Q: What does DFT-r2SCAN give for Mg8Ag2In (space group C2/m)?
A: The reflectivity (450 nm) is 84 %, the reflectivity (550 nm) is 84 %, the reflectivity (633 nm) is 83 % and the reflectivity (650 nm) is 83 %.

Q: What does DFT-r2SCAN give for YRh4B (space group P6/mmm)?
A: The reflectivity (450 nm) is 62 %, the reflectivity (550 nm) is 59 %, the reflectivity (633 nm) is 63 % and the reflectivity (650 nm) is 64 %.

Q: What does DFT-r2SCAN give for Mg3PdIn (space group C2/m)?
A: The reflectivity (450 nm) is 70 %, the reflectivity (550 nm) is 66 %, the reflectivity (633 nm) is 62 % and the reflectivity (650 nm) is 62 %.

Q: What does DFT-r2SCAN give for Mg2CrTiN4 (space group P2/m)?
A: The reflectivity (450 nm) is 36 %, the reflectivity (550 nm) is 30 %, the reflectivity (633 nm) is 26 % and the reflectivity (650 nm) is 25 %.

Task: estimate the DFT-r2SCAN result for Ho2Pt (space group Pnma).
Answer: reflectivity (450 nm) 45 %, reflectivity (550 nm) 53 %, reflectivity (633 nm) 51 % and reflectivity (650 nm) 50 %

Q: What does DFT-r2SCAN give for Rh2TiSb (space group I4/mmm)?
A: The reflectivity (450 nm) is 52 %, the reflectivity (550 nm) is 52 %, the reflectivity (633 nm) is 53 % and the reflectivity (650 nm) is 53 %.

Task: estimate the DFT-r2SCAN result for TiTaMnCo (space group P4mm).
Answer: reflectivity (450 nm) 58 %, reflectivity (550 nm) 54 %, reflectivity (633 nm) 54 % and reflectivity (650 nm) 54 %

Q: What does DFT-r2SCAN give for LaAu2Al5 (space group Immm)?
A: The reflectivity (450 nm) is 65 %, the reflectivity (550 nm) is 61 %, the reflectivity (633 nm) is 59 % and the reflectivity (650 nm) is 58 %.

Q: What does DFT-r2SCAN give for HfNb2Be9 (space group R-3m)?
A: The reflectivity (450 nm) is 51 %, the reflectivity (550 nm) is 52 %, the reflectivity (633 nm) is 55 % and the reflectivity (650 nm) is 56 %.

Q: What does DFT-r2SCAN give for MnAg2Zn4 (space group Cmmm)?
A: The reflectivity (450 nm) is 71 %, the reflectivity (550 nm) is 64 %, the reflectivity (633 nm) is 65 % and the reflectivity (650 nm) is 65 %.

Task: estimate the DFT-r2SCAN result for BaCuAl2 (space group R3m).
Answer: reflectivity (450 nm) 44 %, reflectivity (550 nm) 50 %, reflectivity (633 nm) 45 % and reflectivity (650 nm) 45 %

Q: What does DFT-r2SCAN give for BaAg4Sb2 (space group P42/mnm)?
A: The reflectivity (450 nm) is 49 %, the reflectivity (550 nm) is 50 %, the reflectivity (633 nm) is 52 % and the reflectivity (650 nm) is 52 %.

Q: What does DFT-r2SCAN give for Au2PdAl (space group Fmmm)?
A: The reflectivity (450 nm) is 53 %, the reflectivity (550 nm) is 56 %, the reflectivity (633 nm) is 64 % and the reflectivity (650 nm) is 65 %.

Task: estimate the DFT-r2SCAN result for Pt2AgZn6 (space group C2/m).
Answer: reflectivity (450 nm) 57 %, reflectivity (550 nm) 63 %, reflectivity (633 nm) 68 % and reflectivity (650 nm) 69 %

Task: estimate the DFT-r2SCAN result for MgIn (space group C2/m).
Answer: reflectivity (450 nm) 87 %, reflectivity (550 nm) 86 %, reflectivity (633 nm) 84 % and reflectivity (650 nm) 84 %

Q: What does DFT-r2SCAN give for Ti2Ni9Pt (space group P4/mmm)?
A: The reflectivity (450 nm) is 67 %, the reflectivity (550 nm) is 63 %, the reflectivity (633 nm) is 61 % and the reflectivity (650 nm) is 61 %.

Q: What does DFT-r2SCAN give for Zn15Ga (space group P-6m2)?
A: The reflectivity (450 nm) is 83 %, the reflectivity (550 nm) is 78 %, the reflectivity (633 nm) is 75 % and the reflectivity (650 nm) is 74 %.

Task: estimate the DFT-r2SCAN result for CaCuZn3 (space group Cmcm).
Answer: reflectivity (450 nm) 79 %, reflectivity (550 nm) 84 %, reflectivity (633 nm) 82 % and reflectivity (650 nm) 82 %

Q: What does DFT-r2SCAN give for La4Rh2Ag5 (space group P2/m)?
A: The reflectivity (450 nm) is 47 %, the reflectivity (550 nm) is 51 %, the reflectivity (633 nm) is 55 % and the reflectivity (650 nm) is 56 %.

Q: What does DFT-r2SCAN give for Cu3In (space group I4/mmm)?
A: The reflectivity (450 nm) is 55 %, the reflectivity (550 nm) is 53 %, the reflectivity (633 nm) is 70 % and the reflectivity (650 nm) is 75 %.

Task: estimate the DFT-r2SCAN result for ScZn11Si (space group C2/m).
Answer: reflectivity (450 nm) 70 %, reflectivity (550 nm) 70 %, reflectivity (633 nm) 68 % and reflectivity (650 nm) 68 %

Task: estimate the DFT-r2SCAN result for Sc2Ga8Al (space group P4/mmm).
Answer: reflectivity (450 nm) 71 %, reflectivity (550 nm) 72 %, reflectivity (633 nm) 72 % and reflectivity (650 nm) 72 %

Q: What does DFT-r2SCAN give for LaPd2Au (space group P4/mmm)?
A: The reflectivity (450 nm) is 46 %, the reflectivity (550 nm) is 43 %, the reflectivity (633 nm) is 51 % and the reflectivity (650 nm) is 51 %.

Q: What does DFT-r2SCAN give for Dy5Tl3 (space group I4/mcm)?
A: The reflectivity (450 nm) is 33 %, the reflectivity (550 nm) is 41 %, the reflectivity (633 nm) is 53 % and the reflectivity (650 nm) is 54 %.

Task: estimate the DFT-r2SCAN result for CoPd2Ag (space group R-3m).
Answer: reflectivity (450 nm) 58 %, reflectivity (550 nm) 59 %, reflectivity (633 nm) 61 % and reflectivity (650 nm) 62 %

Task: estimate the DFT-r2SCAN result for DyNi4B (space group P6/mmm).
Answer: reflectivity (450 nm) 58 %, reflectivity (550 nm) 62 %, reflectivity (633 nm) 63 % and reflectivity (650 nm) 62 %

Task: estimate the DFT-r2SCAN result for LaMg2Zn2Ga2 (space group R-3m).
Answer: reflectivity (450 nm) 58 %, reflectivity (550 nm) 58 %, reflectivity (633 nm) 53 % and reflectivity (650 nm) 53 %

Task: estimate the DFT-r2SCAN result for Ba3Pt8Cu (space group R3m).
Answer: reflectivity (450 nm) 46 %, reflectivity (550 nm) 54 %, reflectivity (633 nm) 57 % and reflectivity (650 nm) 57 %

Task: estimate the DFT-r2SCAN result for V2W3Al (space group C2/m).
Answer: reflectivity (450 nm) 53 %, reflectivity (550 nm) 54 %, reflectivity (633 nm) 58 % and reflectivity (650 nm) 58 %

Task: estimate the DFT-r2SCAN result for Ti3Ni20B6 (space group Fm-3m).
Answer: reflectivity (450 nm) 57 %, reflectivity (550 nm) 57 %, reflectivity (633 nm) 63 % and reflectivity (650 nm) 63 %

Task: estimate the DFT-r2SCAN result for BaCa2Al (space group P4mm).
Answer: reflectivity (450 nm) 45 %, reflectivity (550 nm) 59 %, reflectivity (633 nm) 67 % and reflectivity (650 nm) 68 %

Task: estimate the DFT-r2SCAN result for SrMgPd2Al (space group I-4m2).
Answer: reflectivity (450 nm) 52 %, reflectivity (550 nm) 71 %, reflectivity (633 nm) 77 % and reflectivity (650 nm) 78 %